Calculated properties

Compound	Symmetry	Method	Lowest optical phonon frequency at Γ (imaginary shown as negative) [cm⁻¹]
MoSiC$_{2}$	P3m1, No. 156	PET-OMat-S (machine-learned potential)	139.1